Q: What does r2SCAN ΔSCF give for an In atom (with a share of the trapped electrons; neighbours O at 2.14, 2.24, 2.24, 2.32 and 2.35 Å; nearest metal In at 2.93 Å; 2.67 Å from the defect) at interstitial H (charge -1; as a hydroxyl; nearest metals In at 2.5 Å, In at 2.7 Å, In at 2.8 Å, Ga at 2.8 Å and Ga at 2.9 Å) in amorphous In-Ga-Zn-O (In:Ga:Zn = 10:1:1) (remark: not checked against measurements; a learned potential made the glass; it may ionize in a larger cell; metals trap two of the electrons, and in HSE06 such forms are almost never as stable as charge +1; without the cell's charged background, about 0.2 eV higher per unit of positive charge)?
A: The In 3d binding energy relative to the average for indium in the defect-free film is -0.50 eV.

Task: estimate the r2SCAN+rVV10 result for a C atom (bonded to 3 H and Al; C-Al 1.94 Å) of intact adsorbed AlMe3 on amorphous HfO₂ with a surface fluorine density of 6.7 nm⁻² (adsorbate coverage of 0.84 per nm²) (remark: one small patch, and a learned potential made the glass; the surface is metastable, as it has a lower form).
Answer: shortest C-H bond distance 1.09 angstrom, largest bond length d(C–H) 1.10 angstrom and perpendicular height above the outermost heavy atom of the adsorbate-free substrate -0.3 angstrom

Q: What does HSE06 on r2SCAN+rVV10 geometries give for non-polar orthorhombic (Pbcn) Hf0.5Zr0.5O2 with Sn on 6.25% of the cation sites (clamped to the polar phase's (001) plane at -2% biaxial strain, in its own lowest orientation, one quasi-random Hf15Zr15Sn2O64 cell) (remark: not checked against measurements)?
A: The energy difference from the polar Pca2_1 film, E − E_film(Pca2_1) is -44.5 meV per formula unit.

Q: What does LAK with a full core hole on r2SCAN geometries give for an O atom (neighbours Zn at 1.96 Å (which has 4 O), Zn at 1.97 Å (4 O), Zn at 1.99 Å (4 O), Zn at 2.04 Å (4 O)) in amorphous indium zinc oxide with an atomic In:Zn ratio of 1:2 (defect-free melt-quenched model 2, after rearrangement to a lower-energy configuration, 1 eV broadening, energies calibrated against the measured peak of ZnO) (remark: such values missed their lab check; a learned potential made the glass)?
A: The rising-edge energy at 0.25 Mb in the O K-edge absorption spectrum is 532.13 eV, the centroid energy of the O K-edge absorption spectrum between 528 and 548 eV is 538.62 eV, the O K-edge XANES peak energy (peak 1 of 2) is 534.4 eV and the energy of the 2nd of 2 peaks in the O K-edge XANES is 539.4 eV.

Task: estimate the r2SCAN result for the In vacancy at the In core of the 30° Shockley partial in InP (F-43m) (Burgers vector 1/6⟨112⟩, line along ⟨110⟩, glide plane (111), core structure: glide set, with its core atoms paired along the line, one defect per 16.7 Å of line) (remark: not checked against measurements; a neighbour fills the vacancy at the core or in the bulk).
Answer: (+3/+1) transition level above the bulk valence band maximum for the defect in bulk material 0.07 eV and (+1/-3) transition level above the bulk valence band maximum for the defect in bulk material 0.80 eV

Task: estimate the LAK on r2SCAN geometries result for GaSb (F-43m) with Mg on 6.25% of the Ga sites (1.1×10²¹ cm⁻³) (periodic array of neutral dopants, at the undoped r2SCAN+rVV10 lattice, no spin-orbit coupling) (remark: the same calculation in HSE06 missed its lab check).
Answer: calculated ΔEg on doping (host-like band edges) 0.054 eV

Q: What does rev-vdW-DF2 give for the reaction Al(C2H5)(Cp)* → Al(Cp)* + C2H5* on Al/Cu-terminated θ-CuAl2(101) (remark: this method missed its lab check)?
A: The ETS − EIS, with the adsorbed reactant as initial state is 0.56 eV.

Task: estimate the ωB97M-V/SMD//B3LYP-D4 result for the aqueous cleavage of the Si-Cl bond of Si(SiH3)3-Cl (a cluster model of silicon after a halogen's etch) by HO2⁻ (keeping its O-O bond) (3 further explicit waters, etchant at 1 mol/L, associative path) (remark: this method missed its lab check; the change with temperature is unreliable; rough, as its top isn't a saddle).
Answer: largest free energy barrier at 80 °C measured from the reactants or any preceding minimum 24.2 kJ mol⁻¹ and log10 of the per-bond transition state theory rate in s⁻¹ at 80 °C in 1 M etchant 9.3

Q: What does r2SCAN + Landauer transport give for the Al-terminated θ-CuAl2(110) / 7 atomic planes of Ti-terminated rock-salt TiN(111) / Al-terminated θ-CuAl2(110) junction (stack listed bottom to top, 7:19:7 surface unit cells, maximum strain 1.8%, twist between close-packed rows of successive crystals 10° then 10°) (remark: this method missed its lab check on sharp joins of pure metals; an idealized interface; a lead's crystal is distorted beside the interface; may not be converged)?
A: The resistance-area product is 4.50 fΩ m² and the specific Landauer conductance (per unit area) is 0.1782 ×10¹⁵ S/m².

Task: estimate the HSE06 result for (Y, V) co-doped monoclinic ZrO₂ (P21/c) with 6.25% Y and 6.25% V on the cation sites (zero stress, one Zr₂₈Y₂V₂O₆₄ special quasirandom structure (SQS)) (remark: not checked against measurements).
Answer: mean high-frequency relative permittivity 4.57

Q: What does B3LYP-D4/C-PCM with no outer waters give for [Ag(C₂H₇NO)(OH)] in aqueous solution (linear, singlet, ligand bound by 1 amine N, protonated at alcohol O; ligand, in any protonation state: ethanolamine)?
A: The distance from the Ag center to the coordinated amine nitrogen is 2.143 angstrom and the d(Ag–OH) is 2.076 angstrom.

Task: estimate the r2SCAN on HSE06 geometries result for the Si_Al-Va_O associate in theta-Al₂O₃ (charge 0, spin 1/2, on the Al site with 4 O at a mean 1.77 Å and the O site with 3 Al at a mean 1.79 Å, about C1 symmetry, nucleus: O with 1 Si at 1.75 Å and 3 Al at 1.94 to 2.10 Å, 4.46 Å from the atom with the most spin) (remark: in a test radical the isotropic part was over 25% off the all-electron value).
Answer: isotropic hyperfine parameter a for ¹⁷O -50.7 MHz and axial component of the ¹⁷O hyperfine tensor, (A∥ − A_iso)/2 -5.40 MHz